DFT results

Ti4CN3 in P-3m1, neutral C vacancy (V_C), supercell size: 32 atoms
functional: RPBE
density of states within about 0.4 eV of the Fermi level: 0.349 states/eV per atom

HfZr3CN3 in R3m, neutral H interstitial (H_i), supercell size: 32 atoms
functional: DFT (LDA)
density of states within about 0.4 eV of the Fermi level: 0.297 states/eV per atom

CaMnO3 in Pnma, (100) surface, 10.6 Å film
functional: SevenNet-0 (machine-learned potential)
remark: not the ground state
surface energy: 0.92 J/m²

ordered Mg0.5Zn0.5SiO3 in R3, Sb-for-Si substitution (Sb_Si) (site 1 of 2), 1 of 8 replaced
functional: DFT-HSE06
theoretical widest gap near the Fermi level: 3.469 eV
theoretical gap between filled and empty levels: 1.202 eV
net spin moment of the cell: 1 μB
largest spin moment on one atom: 0.157 μB

heazlewoodite (Ni3S2), (10-11) facet, 4.1 Å thick film
functional: DFT-r2SCAN
density of states within about 0.2 eV of the Fermi level: 0.733 states/eV per atom

ordered WSe1.5Te0.5 in P3m1
functional: DFT-PBE
theoretical widest gap near the Fermi level: 0.743 eV
theoretical gap between filled and empty levels: 0.743 eV

CdHgZn2S4 in P3m1
functional: Stillinger-Weber (force field)
shear modulus (Hill average): 33.24 GPa
Young's modulus (Hill average): 87.95 GPa
elastic constant C11: 134.2 GPa
elastic constant C12: 59.75 GPa
elastic constant C13: 56.56 GPa
elastic constant C33: 131.9 GPa

zincblende CdTe in F-43m
functional: PBE0@PBE
theoretical band gap: 1.91 eV
measured: band gap 1.5 eV (sphalerite, at Γ)